First-principles data

TM predicts that Y4Te3Se4 [No. 12] has a volume per atom of 29.2 Å3/atom.
DFT-PBEsol gives ScNaF4 [No. 123] a static dielectric constant κ of 13.9.
DFT-HSE06 gives Li3GdAs2 [No. 164] a magnetic moment of 1.17 μB per atom.
r²SCAN+rVV10 gives tungsten(V) fluoride (WF5) [No. 15] a cell parameter a of 9.355 Å, a b of 4.926 Å, a cell length c of 7.545 Å, a ρ of 5.859 g/cm^3, a ⟨dNN⟩ of 1.878 Å and a cell angle beta (conventional cell) of 114.6 degrees.
DFT-r2SCAN predicts that K2HgSiSe4 [No. 121] has an E_form of -0.91 eV atom⁻¹.
DFT-r2SCAN gives SrZn2Cl6 [No. 12] a mean Cl NN distance of 2.266 Å.
MACE-MPA-0 (machine-learned potential) predicts that ordered Cs0.25Rb0.25K0.5O [No. 5] has a max. Γ phonon freq. (computed cell) of 780.6 1/cm and an energy of mixing ΔE_mix (reference states: CsKO2 and RbKO2, both in space group C2/c) of 1.161 meV/atom.
rSCAN predicts that HfTa4NbC6 [P3m1] has an E_form of -0.83 eV atom⁻¹.
DFT-HSE06 gives MgIr3 [No. 44] a calculated energy band gap of 0.00 eV.
DFT-r2SCAN predicts that ordered HgSe0.5S0.5 [No. 1] (remark: doubtful: it includes the strain energy of another functional's geometry) has an E_form of -0.22 eV atom⁻¹.
DFT-HSE06 predicts that InAl3N3As [P3m1] has an E_form of -0.57 eV atom⁻¹.
SCAN+rVV10 gives CaPdAlGe [No. 160] a density of states within about 0.2 eV of the Fermi energy of 0.515 states/eV per atom and a ⟨vF⟩ of 5.144 10⁵ m/s.